Simulation summary

According to DFT-PBE, NiPdGeSi (P2$_1$/m) has an average DOS within approximately ±0.2 eV of the Fermi level of 0.366 states/eV per atom.

At the DFT-PBEsol level, Sr$_2$GeCrO$_6$ (P-3m1) shows an average DOS within approximately ±0.2 eV of the Fermi level of 0.485 states/eV per atom, a spin polarization near the Fermi level of 100 % and a maximum spin magnetic moment on a single atom of 1.596 μB.

According to DFT-PBE, the Ca-Zn-Cu compound CaZn$_2$Cu$_3$ (Cmmm) (-3% strain applied along the [100] axis) (remark: doubtful: the k-mesh, or the interpolation on it, may be too coarse) has an average DOS within approximately ±0.2 eV of the Fermi level of 0.464 states/eV per atom.

At the DFT (LDA) level, W$_2$VCN$_2$ (Amm2) shows an average DOS within approximately ±0.2 eV of the Fermi level of 0.332 states/eV per atom.